formula, symmetry, method, result
Li₃Ge₄Cl₁₁, P1̄, r2SCAN+D4, ρ_calc 2.68 g cm⁻³; formation energy ΔEcp relative to the most competing phases 52 meV/atom
Zr₄Cs₃Se₈, R3m, r2SCAN+rVV10, volume 29.3 Å³ per atom